DFT results

optB86b-vdW gives a neutral chlorine vacancy in tetragonal ReOCl4 (I4, #79) (30-atom cell) (remark: doubtful) a calculated widest band gap in the vicinity of the Fermi level of 0.692 eV.
HSE06 hybrid DFT gives a gold dopant on a tin site in triclinic PbSnS2 (P-1, #2) (1 in 8) (remark: doubtful: the cells may differ in a second way, such as a distortion that only some of them made, so their differences needn't come from the stated change) a calculated widest band gap in the vicinity of the Fermi level of 0.813 eV. Experimentally, undoped PbSnS2 (Pnma) has an optical gap of 1.05 eV.